We ran PBEsol on HSE06 geometries on iridium in an interstitial position in gallium(III) nitride (charge +2, spin 1/2, about Cs symmetry, nucleus: Ga with 4 N at 1.92 to 1.96 Å, 5.45 Å from the atom with the most spin) (remark: this charge is never the stable one; the isotropic part lacks core polarization) and found that its isotropic ⁶⁹Ga hyperfine coupling a is 7.55 MHz and its axial ⁶⁹Ga hyperfine coupling b (A∥ = a + 2b) is 2.89 MHz. We ran r²SCAN on HSE06 geometries on the vacancy–calcium complex (V_O–Ca_Ga) in monoclinic gallia (charge +3, spin 1, on the Ga site with 4 O at a mean 1.84 Å and the O site with 3 Ga at a mean 1.91 Å, about C1 symmetry, nucleus: Ga with 4 O at 1.83 to 1.85 Å, 3.32 Å from the atom with the most spin) (remark: the isotropic part lacks core polarization; in a test radical the isotropic part was over 25% off the all-electron value) and found that its isotropic ⁶⁹Ga hyperfine coupling a is -21.6 MHz and its axial ⁶⁹Ga hyperfine coupling b (A∥ = a + 2b) is 0.53 MHz.